Calculated properties

gaseous SnBr4, name: tin tetrabromide; binary-encounter-Bethe (BEB) theory on Hartree-Fock orbitals with an ωB97M-V threshold (remark: not checked against measurements); total ionization cross section at an incident electron energy of 100 eV: 17.2 Å²; total ionization cross section at an incident electron energy of 200 eV: 12.8 Å²; total ionization cross section at an incident electron energy of 500 eV: 7.12 Å²; total ionization cross section at an incident electron energy of 1000 eV: 4.22 Å²
gaseous SiCl(OMe)3, name: chlorotrimethoxysilane; binary-encounter-Bethe (BEB) theory on Hartree-Fock orbitals with an ωB97M-V threshold (remark: not checked against measurements); total ionization cross section at an incident electron energy of 100 eV: 17.6 Å²; total ionization cross section at an incident electron energy of 200 eV: 14.4 Å²; total ionization cross section at an incident electron energy of 500 eV: 8.69 Å²; total ionization cross section at an incident electron energy of 1000 eV: 5.31 Å²
gaseous SbHF2, name: difluorohydridoantimony; binary-encounter-Bethe (BEB) theory on Hartree-Fock orbitals with an ωB97M-V threshold (remark: not checked against measurements); total ionization cross section at an incident electron energy of 100 eV: 5.75 Å²; total ionization cross section at an incident electron energy of 200 eV: 4.90 Å²; total ionization cross section at an incident electron energy of 500 eV: 3.07 Å²; total ionization cross section at an incident electron energy of 1000 eV: 1.91 Å²
gaseous SrCl2, name: strontium dichloride; binary-encounter-Bethe (BEB) theory on Hartree-Fock orbitals with an ωB97M-V threshold (remark: not checked against measurements); total ionization cross section at an incident electron energy of 100 eV: 10.2 Å²; total ionization cross section at an incident electron energy of 200 eV: 7.48 Å²; total ionization cross section at an incident electron energy of 500 eV: 4.14 Å²; total ionization cross section at an incident electron energy of 1000 eV: 2.45 Å²
gaseous ZnMe(hfac), name: (hexafluoroacetylacetonato)(methyl)zinc; binary-encounter-Bethe (BEB) theory on Hartree-Fock orbitals with an ωB97M-V threshold (remark: not checked against measurements); total ionization cross section at an incident electron energy of 100 eV: 19.8 Å²; total ionization cross section at an incident electron energy of 200 eV: 18.0 Å²; total ionization cross section at an incident electron energy of 500 eV: 11.9 Å²; total ionization cross section at an incident electron energy of 1000 eV: 7.66 Å²
gaseous GeMe3F, name: fluorotrimethylgermane; binary-encounter-Bethe (BEB) theory on Hartree-Fock orbitals with an ωB97M-V threshold (remark: not checked against measurements); total ionization cross section at an incident electron energy of 100 eV: 12.3 Å²; total ionization cross section at an incident electron energy of 200 eV: 9.90 Å²; total ionization cross section at an incident electron energy of 500 eV: 5.87 Å²; total ionization cross section at an incident electron energy of 1000 eV: 3.57 Å²
gaseous ZrF4(OMe2), name: (dimethyl ether)tetrafluorozirconium; binary-encounter-Bethe (BEB) theory on Hartree-Fock orbitals with an ωB97M-V threshold (remark: not checked against measurements; Hartree-Fock's electronic state may differ from DFT's); total ionization cross section at an incident electron energy of 100 eV: 13.3 Å²; total ionization cross section at an incident electron energy of 200 eV: 11.9 Å²; total ionization cross section at an incident electron energy of 500 eV: 7.71 Å²; total ionization cross section at an incident electron energy of 1000 eV: 4.87 Å²
gaseous ZnMe(OSiH3), name: methyl(siloxo)zinc; binary-encounter-Bethe (BEB) theory on Hartree-Fock orbitals with an ωB97M-V threshold (remark: not checked against measurements); total ionization cross section at an incident electron energy of 100 eV: 10.7 Å²; total ionization cross section at an incident electron energy of 200 eV: 8.84 Å²; total ionization cross section at an incident electron energy of 500 eV: 5.51 Å²; total ionization cross section at an incident electron energy of 1000 eV: 3.46 Å²
gaseous Li(OAc), name: (acetato)lithium; binary-encounter-Bethe (BEB) theory on Hartree-Fock orbitals with an ωB97M-V threshold (remark: not checked against measurements); total ionization cross section at an incident electron energy of 100 eV: 8.62 Å²; total ionization cross section at an incident electron energy of 200 eV: 7.20 Å²; total ionization cross section at an incident electron energy of 500 eV: 4.41 Å²; total ionization cross section at an incident electron energy of 1000 eV: 2.72 Å²
gaseous SnMe2Br2, name: dibromodimethyltin; binary-encounter-Bethe (BEB) theory on Hartree-Fock orbitals with an ωB97M-V threshold (remark: not checked against measurements); total ionization cross section at an incident electron energy of 100 eV: 16.2 Å²; total ionization cross section at an incident electron energy of 200 eV: 12.2 Å²; total ionization cross section at an incident electron energy of 500 eV: 6.88 Å²; total ionization cross section at an incident electron energy of 1000 eV: 4.10 Å²
gaseous SnCl3(NH2), name: amidotrichlorotin; binary-encounter-Bethe (BEB) theory on Hartree-Fock orbitals with an ωB97M-V threshold (remark: not checked against measurements); total ionization cross section at an incident electron energy of 100 eV: 13.9 Å²; total ionization cross section at an incident electron energy of 200 eV: 10.8 Å²; total ionization cross section at an incident electron energy of 500 eV: 6.23 Å²; total ionization cross section at an incident electron energy of 1000 eV: 3.74 Å²
gaseous WCl5(OH), name: pentachloro(hydroxo)tungsten; binary-encounter-Bethe (BEB) theory on Hartree-Fock orbitals with an ωB97M-V threshold (remark: not checked against measurements; Hartree-Fock's electronic state may differ from DFT's); total ionization cross section at an incident electron energy of 100 eV: 19.5 Å²; total ionization cross section at an incident electron energy of 200 eV: 15.5 Å²; total ionization cross section at an incident electron energy of 500 eV: 9.10 Å²; total ionization cross section at an incident electron energy of 1000 eV: 5.51 Å²
gaseous HfCl3(OEt), name: trichloro(ethoxo)hafnium; binary-encounter-Bethe (BEB) theory on Hartree-Fock orbitals with an ωB97M-V threshold (remark: not checked against measurements; Hartree-Fock's electronic state may differ from DFT's); total ionization cross section at an incident electron energy of 100 eV: 18.8 Å²; total ionization cross section at an incident electron energy of 200 eV: 15.0 Å²; total ionization cross section at an incident electron energy of 500 eV: 8.78 Å²; total ionization cross section at an incident electron energy of 1000 eV: 5.32 Å²
gaseous CH2(SiH3)2, name: 1,3-disilapropane; binary-encounter-Bethe (BEB) theory on Hartree-Fock orbitals with an ωB97M-V threshold (remark: not checked against measurements); total ionization cross section at an incident electron energy of 100 eV: 10.4 Å²; total ionization cross section at an incident electron energy of 200 eV: 7.83 Å²; total ionization cross section at an incident electron energy of 500 eV: 4.39 Å²; total ionization cross section at an incident electron energy of 1000 eV: 2.61 Å²
gaseous COBr, name: bromooxocarbon; binary-encounter-Bethe (BEB) theory on Hartree-Fock orbitals with an ωB97M-V threshold (remark: not checked against measurements); total ionization cross section at an incident electron energy of 100 eV: 6.32 Å²; total ionization cross section at an incident electron energy of 200 eV: 5.05 Å²; total ionization cross section at an incident electron energy of 500 eV: 2.98 Å²; total ionization cross section at an incident electron energy of 1000 eV: 1.82 Å²
gaseous SiHF2Br, name: bromodifluorosilane; binary-encounter-Bethe (BEB) theory on Hartree-Fock orbitals with an ωB97M-V threshold (remark: not checked against measurements); total ionization cross section at an incident electron energy of 100 eV: 7.94 Å²; total ionization cross section at an incident electron energy of 200 eV: 6.56 Å²; total ionization cross section at an incident electron energy of 500 eV: 4.00 Å²; total ionization cross section at an incident electron energy of 1000 eV: 2.47 Å²
gaseous AlH(OH)2, name: hydridodihydroxoaluminium; binary-encounter-Bethe (BEB) theory on Hartree-Fock orbitals with an ωB97M-V threshold (remark: not checked against measurements); total ionization cross section at an incident electron energy of 100 eV: 6.34 Å²; total ionization cross section at an incident electron energy of 200 eV: 5.24 Å²; total ionization cross section at an incident electron energy of 500 eV: 3.18 Å²; total ionization cross section at an incident electron energy of 1000 eV: 1.95 Å²
gaseous TaF5(SMe2), name: (dimethyl sulfide)pentafluorotantalum; binary-encounter-Bethe (BEB) theory on Hartree-Fock orbitals with an ωB97M-V threshold (remark: not checked against measurements; Hartree-Fock's electronic state may differ from DFT's); total ionization cross section at an incident electron energy of 100 eV: 15.6 Å²; total ionization cross section at an incident electron energy of 200 eV: 13.7 Å²; total ionization cross section at an incident electron energy of 500 eV: 8.78 Å²; total ionization cross section at an incident electron energy of 1000 eV: 5.51 Å²
gaseous HO2, name: hydroperoxyl radical; binary-encounter-Bethe (BEB) theory on Hartree-Fock orbitals with an ωB97M-V threshold (remark: not checked against measurements); total ionization cross section at an incident electron energy of 100 eV: 3.14 Å²; total ionization cross section at an incident electron energy of 200 eV: 2.81 Å²; total ionization cross section at an incident electron energy of 500 eV: 1.82 Å²; total ionization cross section at an incident electron energy of 1000 eV: 1.14 Å²